Calculated properties

K2Be(SO4)2·2H2O (P2_1/c)
functional: r²SCAN
O 2p orbital occupancy per atom: 4.9
band center ε_2p − E_VBM of occupied O states: -3.08 eV

La3 Mg1 S8 Y3 (R-3m)
functional: r²SCAN
remark: metallic, and in good metals electrons carry most of the heat
B/G: 1.82
longitudinal sound velocity: 5.61 km s⁻¹
shear wave velocity: 3.16 km s⁻¹
Debye-averaged speed of sound: 3.51 km s⁻¹
θ_Debye: 362 K
minimum phonon thermal conductivity: 0.79 W/(m K)

BaAu2Sb2 (P21/m)
functional: r2SCAN+rVV10
Ba-5d N(EF) per eV per Ba atom: 0.24
Au-5d N(EF) per eV per Au atom: 0.13
Sb-5s N(EF) per eV per Sb atom: 0.038
Sb-5p N(EF) per eV per Sb atom: 0.53

Fe4 V1 (P4_2/m)
functional: r²SCAN
volume per atom: 11.9 Å3/atom